Computed values

[PBEsol+DMFT] rhombohedral PdNiO₂ (R-3m, No. 166), +0.5% (0001) biaxial strain: largest paramagnetic-state d-shell local moment at long times = 1.046 μB, largest instantaneous d-electron local moment = 1.525 μB, quasiparticle mass enhancement = 3.089
[MACE-MPA-0 (machine-learned potential)] rhombohedral Sr₂PtRh₃ (R-3m, No. 166): Hill shear modulus = 49.65 GPa, aggregate Young's modulus Y (VRH) = 129.1 GPa, C11 = 178.9 GPa, C12 = 78.66 GPa, C13 = 68.68 GPa, C33 = 176.8 GPa
[MACE-MPA-0 (machine-learned potential)] Ca4IrRhAg2N2 (I4/mmm): incompressibility = 69 GPa
[r2SCAN meta-GGA] MgAl2GeN4 (I-42m), +3% biaxial strain in the (100) plane, other dimensions held: energy relative to the unstrained structure = 24.14 meV atom⁻¹, average in-plane stress (tensile positive) = 11.27 GPa
[DFT (PBEsol)] hexagonal BiTeF (P6₃mc, No. 186), +2% (0001) biaxial strain: volume = 27.1 A^3/atom
[DFT (PBEsol)] trigonal CsSnSbBr₆ (P312, No. 149): m_e* = 0.64 m0
[HSE06 hybrid DFT] tetragonal Zr₂Al (I4/mcm, No. 140), +1.5% uniaxial strain parallel to [100]: lowest q = 0 optical phonon frequency ν_opt (minus sign if imaginary) = 101.1 cm^-1
[DD-RSH-CAM] orthorhombic MgNiO₂ (Pmmm, No. 47), -3% uniaxial strain parallel to [001]: total magnetic moment per atom = 0.00 Bohr magnetons per atom
[r2SCAN meta-GGA] cubic Cs₂SiCl₆ (Fm-3m, No. 225) (remark: doubtful): m_h* (harmonic average over directions) = 2.340 m0
[HSE06 hybrid DFT] monoclinic In₂GaP₂Sb (Cm, No. 8): calculated bandgap = 0.59 eV
[DFT-LDA] cubic InB₃N₄ (P-43m, No. 215): lowest q = 0 optical phonon frequency ν_opt (minus sign if imaginary) = 278.3 cm^-1
[PET-OMat-S (machine-learned potential)] monoclinic Ba₂MgCdZn₂Se₆ (C2/m, No. 12): lowest q = 0 optical phonon frequency ν_opt (minus sign if imaginary) = 28.91 cm^-1